Q: What does PBEsol give for the perovskite phase of SrTiO3 ((110) film clamped to the lattice of SrVO3, space group Imm2, pseudocubic axes a ≤ b, single domain at 0 K and fixed strain) (remark: the same calculation in r2SCAN+rVV10 missed its lab check; functionals disagree on whether it's polar; seems to include a switch that may be irreversible; the cell is polar, so this may be a frozen ferroelectric's response; r2SCAN+rVV10 missed a lab check of how strain shifts anatase's soft mode; omits the quantum motion that keeps real SrTiO3 non-polar)?
A: The induced OOP polarization at 1 MV/cm (dielectrically softer sense) is 35.23 μC/cm2 and the stored energy density at an out-of-plane field of 1 MV/cm in the softer direction is 4.68 J/cm³.

Task: estimate the r²SCAN+rVV10 result for the reaction H2O → OH* + H* (dissociative adsorption) on (110) face of molybdenum with 0.5 monolayer of atomic oxygen in a (2×1) superstructure on threefold-coordinated hollow sites (1.12 nm² cell) (remark: not checked against measurements).
Answer: adsorption energy before reaction (negative if bound) -0.78 eV, energy change on going from the separated reactants to the product -1.02 eV and energy of the product at the best site found, relative to the separated reactants -1.78 eV

Q: What does optB88-vdW//rev-vdW-DF2 give for CH3CH(CH2)NCH* → CH3CH(CH)NCH* + H* on Al/Co-terminated CoAl(110) (remark: not checked against measurements)?
A: The reaction energy for separately adsorbed reactants and products is 0.14 eV.

Task: estimate the r²SCAN+rVV10 result for a lone Rh adatom at a step of W(110) whose edge runs along a close-packed row (remark: this method missed its lab check on barriers; the slab's magnetism may be an artefact).
Answer: terrace hopping barrier, upper terrace 0.838 eV, activation energy for adatom hopping along the foot of the step 0.574 eV, hopping barrier for interlayer transport down the step, measured from the upper-edge site 1.256 eV, Ehrlich–Schwöbel barrier via hopping (saddle-point energy at the step minus that on the terrace) 0.690 eV, energy barrier for an adatom at the upper step edge to descend by exchange with a step-edge atom 1.689 eV and EES (exchange), descent saddle relative to terrace saddle 1.123 eV

Q: What does RPBE//r²SCAN+rVV10 give for the ligand transfer F* + Si(CH3)4 → CH3* + SiF(CH3)3, which hands CH3 to a top In atom (originally bonded to 3 O and 3 F) on F-terminated bixbyite In2O3(111) (3.4 F nm⁻²) (1.78 nm² cell) (remark: not checked against measurements)?
A: The adsorption energy before reaction (negative if bound) is 0.30 eV, the reaction energy at infinite separation of both reactants and products is 0.45 eV, the ΔE_rxn (separated reactants → adsorbed products, before desorption) is 0.86 eV and the energy of the desorbed gaseous product relative to its adsorbed state is -0.41 eV.

Q: What does HISS give for a Si dangling bond (backed by two O and one Si) with B in place of the Si near the interface of SiO2 on Si0.75Ge0.25(110) strained to Si (1.4 Å into the amorphous SiO2 from interface 1) (remark: one site in one model; not checked against measurements)?
A: The passivation reaction energy (negative if exothermic) exchanging atoms with α-rhombohedral B and Si (Fermi level at mid-gap of Si0.75Ge0.25) is -1.01 eV.

Task: estimate the HSE06//r²SCAN+rVV10 result for the reaction HCl(g) → HCl(surface, split or whole) on amorphous Al2O3 with OH (rearranged, 7.2 HCl adsorbed per nm²) (1.11 nm² cell) (remark: not checked against measurements; a rebuilt layer, which a real surface needn't reach; one patch of a glass that a learned potential made).
Answer: mean energy of reaction for building up this coverage from zero -0.66 eV and ΔEr averaged over the coverage interval starting at 5.4 nm⁻² and ending at this coverage -0.18 eV

Task: estimate the HSE06 on r²SCAN geometries result for an O atom (bonded to 3 In and 1 Zn; 3.52 Å from the defect) at interstitial H (charge +1; as a hydroxyl; nearest metals Ga at 2.5 Å, In at 2.6 Å, In at 2.6 Å, Zn at 2.8 Å and In at 2.9 Å) in amorphous 2:1:1 indium-gallium-zinc oxide (remark: such values missed their lab check; a learned potential made the glass).
Answer: ¹⁷O NMR quadrupolar coupling parameter C_Q 3.24 MHz

Q: What does optB88-vdW//rev-vdW-DF2 give for the reaction AlH3(N(CH3)3)* → AlH3* + N(CH3)3* on Al/Ni-terminated NiAl(110) precovered with 22.4 Ni per nm² (0.94 nm² cell) (remark: the same calculation in rev-vdW-DF2 missed its lab check on clean surfaces' barriers; a bond is so stretched that an adsorbate may be little more than its pieces; an adsorbed state may be short-lived; it may split as it lands; the barrier may be far too high, as the path may not begin at the reactant's lowest pose; only an estimate, as no saddle converged)?
A: The ETS − EIS, with the adsorbed reactant as initial state is 0.99 eV.

Task: estimate the PBE0-D3(BJ)//ωB97X-D3(BJ) result for the NH3···cyclo[OSiH2OSiH2] reactant complex leading to NH2SiH2OSiH2OH in the gas phase (singlet; second reactant: a molecular model of a siloxane ring of two Si; surface modeled: silica) (remark: not checked against measurements).
Answer: enthalpy relative to the separated reactants at 298 K -44.3 kJ mol⁻¹

Task: estimate the rev-vdW-DF2 result for an adlayer of NH3 on Ir(211) (1.09 nm² cell) (remark: at best metastable in rev-vdW-DF2).
Answer: Φ(θ = 9.1 nm⁻²) 2.43 eV and average net Bader charge on each adsorbate at 9.1 nm^-2 -0.01 e

Task: estimate the r2SCAN result for an O atom (bonded to 2 In and 2 Zn; 3.56 Å from the defect) at an O vacancy holding two H (charge +2; as one H on metal and a hydroxyl; the missing O was bonded to 2 In and 1 Ga; nearest metals In at 2.1 Å, In at 2.4 Å, Ga at 2.4 Å, Ga at 3.2 Å and Zn at 3.5 Å) in amorphous 3:1:2 indium-gallium-zinc oxide (remark: such values missed their lab check; a learned potential made the glass; the sign means little, as η is near 1).
Answer: ¹⁷O NMR quadrupolar coupling parameter C_Q 3.05 MHz and asymmetry ηQ of the quadrupole coupling tensor 0.94

Q: What does ωB97M-V//ωB97X-D3(BJ) give for gaseous RuCp(CO)2⁺ (cation of: dicarbonyl(cyclopentadienyl)ruthenium)?
A: The 2S+1 (ground state) is 1.

Task: estimate the RPBE on r²SCAN+rVV10 geometries result for a shorted capacitor of polar (Pca21) Hf0.5Zr0.5O2 (111) between Mo-ended MoN(0001) electrodes (6 cation planes thick, ordered alloy, NiAs-type MoN strained to fit the film, abrupt single-domain model, polarization counted from cubic fluorite) (remark: the same calculation in HSE06 missed its lab check; the electrode is strained by up to 5.4%).
Answer: conduction-band offset from the electrode Fermi level (P away from the interface) 1.28 eV, Φn (P pointing toward the interface) 1.03 eV, p-type SBH (polarization away from the interface) 2.85 eV and p-type Schottky barrier with polarisation pointing towards the interface 3.10 eV

Task: estimate the RPBE on rescaled rev-vdW-DF2 geometries result for subsurface interstitial F under the Al/Ir-terminated IrAl(110) surface (the most weakly bound atom of an adsorbed layer of 9.8 F atoms/nm² (5 per cell), with the others left on the surface, most stable site 2.15 to 4.3 Å deep) (remark: the same calculation in rev-vdW-DF2 missed its lab check on pure metals; the layer reconstructs the surface, and other reconstructions may be lower; a whole plane shifted sideways, so it may depend on the slab's size; metastable, as a structure with a displaced host atom lies over 1 eV lower).
Answer: energy difference ΔE with respect to F at the surface adsorption site 4.88 eV

Q: What does CCSD(T)//PBE0-D3(BJ) give for the gas-phase reaction [GaCl2(NMe2)]2 → 2 GaCl2(NMe2) (remark: not checked against measurements)?
A: The dissociation enthalpy at 298 K is 247.0 kJ mol⁻¹.

Q: What does RPBE ΔSCF on r²SCAN+rVV10 geometries give for a Ru atom (in O2Ru; bonded to 2 O, and to 2 Ru of the surface) of reacted RuO4 (split into O2Ru (on Ru) and 2 × O (on Ru)) on Ru(0001) with a quarter monolayer of atomic oxygen adsorbed at hcp hollows in a (2×2) arrangement (coverage 0.99 per nm²) (remark: not checked against measurements; other products may be lower; less sure for a transition metal in a compound)?
A: The Ru 3d5/2 chemical shift from ruthenium bonded to 4 O in the free RuO4 molecule, vacuum-referenced by adding the adsorbate-free surface's work function is -8.84 eV.

Q: What does LDA give for rutile TiO2 with 1 Sc for Ti and 1 Ta for Ti in 16 formula units (lowest arrangement found, stress-free, space group Fmm2, the ideal rutile cell's axes a ≤ b, single domain at 0 K and fixed strain) (remark: the same calculation in r2SCAN+rVV10 missed its lab check; functionals disagree over twofold along one direction; functionals disagree on how polar it is; undoped rutile TiO2 comes out much too soft)?
A: The orientationally averaged static dielectric constant is 550, the static dielectric constant along a is 355, the b-axis static dielectric constant is 355 and the static εr along c is 940.

Task: estimate the r²SCAN+rVV10//rev-vdW-DF2 result for the reaction Ti(N(CH3)2)2(NH3)* → Ti(N(CH3)2)2(NH2)* + H* on N/Ti-terminated TiN(100) (remark: the same calculation in rev-vdW-DF2 missed its lab check; the barrier may be too low, as DFT didn't follow the whole path).
Answer: ETS − EIS, with the adsorbed reactant as initial state 0.45 eV

Task: estimate the r²SCAN on HSE06 geometries result for a tin substitutional on silicon next to a fluorine substitutional on oxygen in low quartz (O2Si) (charge 0, spin 1/2, about C1 symmetry, nucleus: Sn with 3 O at 1.93 to 1.97 Å, part of the defect and with the most spin).
Answer: site spin magnetisation (Voronoi-cell integration) 0.493 electrons

Q: What does r²SCAN+rVV10 give for RuO4 adsorbed on bare Cu(111) (coverage 1.14 per nm², intact)?
A: The sum of the net atomic Bader charges over the adsorbate is -1.92 e and the change in surface work function due to the adsorbate is 0.56 eV.

Task: estimate the PBE0-D4//rev-vdW-DF2 result for Os(acac)3(s) (molecular crystal, space group P21/c, 4 formula units per primitive cell, hypothetical packing copied from the Ru analogue, an ordered model of a disordered crystal) (remark: the same calculation in rev-vdW-DF2 missed its lab check on differences between like compounds).
Answer: magnitude of the static lattice energy (vibrations neglected) 134.6 kJ mol⁻¹, heat of sublimation at 298 K (approximated as static energy − 2RT) 129.7 kJ mol⁻¹ and D4 dispersion contribution to the static sublimation energy 141.9 kJ mol⁻¹

Q: What does HISS + transition-state theory with r²SCAN prefactors give for an O vacancy in amorphous Ga-Zn oxide (Ga:Zn = 1:2) (156-atom sample no. 2) (remark: a learned potential made the glass; not checked against measurements; corrected for the glass's own relaxation)?
A: The log₁₀(D / cm² s⁻¹) at 100 °C for EF = E_CBM, including trapping at q = 0 is -28.8, the log₁₀(D / cm² s⁻¹) at 200 °C for EF = E_CBM, including trapping at q = 0 is -23.3, the log₁₀(D / cm² s⁻¹) at 300 °C for EF = E_CBM, including trapping at q = 0 is -19.7 and the log₁₀(D / cm² s⁻¹) at 400 °C for EF = E_CBM, including trapping at q = 0 is -17.2.

Q: What does ωB97M-V//ωB97X-D3(BJ) give for the gas-phase dissociative ionization e⁻ + C5Me5 → C10H14 (SMILES C=C1C(C)=C(C)C(C)=C1C) + H⁺ + 2 e⁻ (parent molecule: pentamethylcyclopentadienyl radical) (remark: not checked against measurements)?
A: The thermodynamic energy threshold E_thr at 0 K is 15.67 eV.

Q: What does RPBE on r²SCAN+rVV10 geometries give for single Cr atom on freestanding pristine monolayer 1H-MoSe2 (remark: the same calculation in r2SCAN+rVV10 missed its lab check)?
A: The binding strength at the deepest site, measured from the isolated atom (positive if bound) is 0.64 eV and the penetration transition-state energy vs. free atom is 0.85 eV.

Q: What does r²SCAN+rVV10 give for vacancy-compensated La-doped ZrO2 (monoclinic, P21/c) with 6.25% La on cation sites and 1.56% vacancies on O sites (clamped to the polar phase's (111) plane at -3% biaxial strain, in its own lowest orientation, one quasi-random Zr30La2O63 cell)?
A: The average volume per cation is 34.65 Å^3 and the mean in-plane stress (tensile positive) is -7.0 GPa.

Task: estimate the r2SCAN result for an H on metal at an O vacancy holding one H (charge +1) in a-Ga-Zn-O (cation ratio Ga:Zn = 1:5) (remark: such values missed their lab check, which had only other elements; a learned potential made the glass; some sites include a lasting rearrangement of the glass).
Answer: site-averaged ²H NMR quadrupolar coupling magnitude C_Q (6 sites) 0.060 MHz, lowest absolute value of C_Q(²H) across 6 sites 0.036 MHz, largest absolute ²H quadrupole coupling constant C_Q among 6 sites 0.093 MHz and spread (1 s.d.) in the absolute value of the nuclear quadrupole coupling constant C_Q of ²H among 6 sites 0.021 MHz

Q: What does PBE0-D3(BJ)//ωB97X-D3(BJ) give for the gas-phase protolysis Hf(N(CH3)2)4 + HCl → Hf(N(CH3)2)3Cl + HN(CH3)2 (remark: the same calculation in ωB97M-V missed its lab check on transition metals' reaction enthalpies)?
A: The ΔrH(298 K) is -117.4 kJ mol⁻¹.

Task: estimate the ωB97M-V/SMD//B3LYP-D4 result for the third transition state in the aqueous cleavage of the W-O bond of WO2(OH)-OWO2OH (a cluster model of WO3) by HF with H3O⁺ (3 further explicit waters, etchant at 1 mol/L, its parts already together, a path on which the metal first binds the new group; at this point: W-O breaks).
Answer: W-O Wiberg bond order (bond to the leaving group) 0.03, IAO net charge q(W) of the central atom 2.16 e and charge of the departing O atom in the intrinsic atomic orbital basis -0.77 e

Q: What does r²SCAN-D4//PBE0-D3(BJ) give for the gas-phase reaction SiH3(NiPr2) + HF → SiH3F + HNiPr2 (remark: not checked against measurements; the barrier from the reactants' complex may be much higher)?
A: The Δ‡H (one step, 298 K, from separated reactants) is -4.1 kJ mol⁻¹.

Task: estimate the scalar-relativistic r²SCAN result for an isolated Rb⁰–Mo⁰ atom pair (lowest electronic state found, spin-unrestricted) (remark: the basis may hold a barely bound electron too tightly).
Answer: excess of α over β electrons at an interatomic distance of 0.35 Å 1

Q: What does r²SCAN+rVV10 give for the band of the O-H stretch of hydrogen-bonded OH bonded to two Hf (one mode per cell) at the reacting site before the step Mo(CO)6 → Mo(CO)5* + CO on hydroxylated m-HfO2(-111) with 2.3 terminal and 2.3 bridging OH groups per nm² (1.3 nm² cell) (remark: such values missed their lab check in r2SCAN+rVV10; rough for a hydrogen-bonded group)?
A: The 0→1 transition wavenumber (Morse oscillator estimate) is 2813 cm⁻¹.